First-principles data

Calculations on Pd4S5F3 in No. 44 with r²SCAN yield a density of states within about 0.4 eV of the Fermi energy of 0.478 states/eV per atom. With GGA-PBEsol, we obtain for Sn2Si4C5Ge in No. 156 (under biaxial strain of +1.2% in the (10-10) plane) a density of states within about 0.4 eV of the Fermi energy of 0.155 states/eV per atom, an E(ε) − E(0) of 3.523 meV per atom and an average of the two in-plane principal stresses (tension taken as positive) of 3.524 GPa. Calculations on W3TaSe3Te5 in No. 6 with r2SCAN+D3(BJ) yield a density of states within about 0.4 eV of the Fermi energy of 0.289 states/eV per atom. With GGA-PBEsol, we obtain for Hf3TiW8 in R3m (+1.6% uniaxial strain along [0001], other dimensions held) a density of states within about 0.4 eV of the Fermi energy of 0.484 states/eV per atom, an E(ε) − E(0) of 5.313 meV per atom and a stress along the uniaxial loading direction (positive for tension) of 5.962 GPa. Calculations on Mo3ReS8 in No. 25 with GFN1-xTB (tight binding) yield a density of states within about 0.4 eV of the Fermi energy of 0.239 states/eV per atom. With r2SCAN+SOC, we obtain for D024 HfPd3 in P63/mmc a density of states within about 0.4 eV of the Fermi energy of 0.144 states/eV per atom. With GGA-PBE, we obtain for FeBi in No. 63 (remark: not the ground state) a density of states within about 0.4 eV of the Fermi energy of 1.226 states/eV per atom and a maximum local spin moment of 2.291 μ_B. With r2SCAN+rVV10, we obtain for TaV4WC6 in No. 174 (under biaxial strain of -1.6% in the (0001) plane) a density of states within about 0.4 eV of the Fermi energy of 0.812 states/eV per atom. With GGA-PBE, we obtain for Hf3Zr2TiN6 in C2/m (+1.2% uniaxial strain along [001]) a density of states within about 0.4 eV of the Fermi energy of 0.332 states/eV per atom. With LDA, we obtain for SbBN2 in No. 8 (fixed AlBN2 cell) (remark: doubtful) a density of states within about 0.4 eV of the Fermi energy of 0.115 states/eV per atom. With AM05, we obtain for Ti8Si7Ge in No. 10 (-1.2% axial strain in the [100] direction) a density of states within about 0.4 eV of the Fermi energy of 0.609 states/eV per atom. Calculations on ZrNb7N8 in No. 65 with WC yield a density of states within about 0.4 eV of the Fermi energy of 0.447 states/eV per atom. With GGA-PBEsol, we obtain for RuCo3Si8 in No. 12 a density of states within about 0.4 eV of the Fermi energy of 0.407 states/eV per atom. With GGA-PBE, we obtain for Ti12BCSi4 in P-62m (-0.8% biaxial strain in the (0001) plane) a density of states within about 0.4 eV of the Fermi energy of 0.616 states/eV per atom, an E(ε) − E(0) of 1.982 meV per atom and an average of the two in-plane principal stresses (tension taken as positive) of -2.610 GPa. With optB86b-vdW, we obtain for Ru2Al9 in No. 14 a density of states within about 0.4 eV of the Fermi energy of 0.377 states/eV per atom. Calculations on Fe5CoB6 in Amm2 (+3.6% biaxial strain in the (100) plane, other dimensions held) with WC yield a density of states within about 0.4 eV of the Fermi energy of 0.718 states/eV per atom, a spin polarization around the Fermi energy of -42.31 % and a maximum local spin moment of 1.786 μ_B.